Computed values

β-gallium sesquioxide (C2/m), Ga-site Na, Ga site with 6 O ligands, mean bond length 2.00 Å, net spin moment 0 μB when the charge is 0 and 1 μB when it is -1 / DFT-r2SCAN (remark: the spin is unsure; from an extrapolated curve; such values missed their lab check) / relaxation energy (charge 0, from the geometry of charge -1) 0.51 eV / relaxation energy (charge -1, from the geometry of charge 0) 4.05 eV
GaP (gallium monophosphide), Ga-site Pd, total magnetic moment 2 μB for q = -1 and 1 μB for q = -2 / DD-r²SCAN (remark: the spin is unsure; such values missed their lab check) / relaxation energy (charge -1, from the geometry of charge -2) 0.18 eV / Huang Rhys factor (charge -1, from the geometry of charge -2) 10 / effective phonon energy (charge -1, along the -1/-2 configuration coordinate) 16 meV / relaxation energy (charge -2, from the geometry of charge -1) 0.17 eV / Huang Rhys factor (charge -2, from the geometry of charge -1) 9.7 / effective phonon energy (charge -2, along the -1/-2 configuration coordinate) 16 meV
m-hafnium(IV) oxide, complex formed by O-site S and an O vacancy, at O sites with 3 Hf neighbors (average 2.08 Å) and 3 Hf neighbors (average 2.08 Å), spin moment 1 μB in the -1 charge state and 0 μB in the -2 charge state / DFT-r2SCAN (remark: it has rearranged away from the named sites; one charge is never the lowest (negative U); such values missed their lab check) / relaxation energy (charge -1, from the geometry of charge -2) 0.68 eV / Huang Rhys factor (charge -1, from the geometry of charge -2) 24 / effective phonon energy (charge -1, along the -1/-2 configuration coordinate) 20 meV / relaxation energy (charge -2, from the geometry of charge -1) 0.56 eV / Huang Rhys factor (charge -2, from the geometry of charge -1) 18 / effective phonon energy (charge -2, along the -1/-2 configuration coordinate) 19 meV
GaN (gallium mononitride), complex formed by Ga-site Al and Ga-site Be, total magnetic moment 1 μB for q = 0 and 0 μB for q = -1 / DD-r²SCAN (remark: from an extrapolated curve; such values missed their lab check) / relaxation energy (charge 0, from the geometry of charge -1) 1.11 eV / Huang Rhys factor (charge 0, from the geometry of charge -1) 27